First-principles data

- HfTiO4 (space group P1), electrons: HSE06 with spin–orbit coupling (remark: The electrons are so heavy that they may hop rather than move in bands, which the calculation assumes) thermoelectric power at 600 K and a carrier density of 1e+18 cm⁻³ -765 μV/K, thermoelectric power at 600 K and a carrier density of 1e+19 cm⁻³ -566 μV/K, thermoelectric power at 600 K and a carrier density of 1e+20 cm⁻³ -368 μV/K, thermoelectric power at 600 K and a carrier density of 1e+21 cm⁻³ -168 μV/K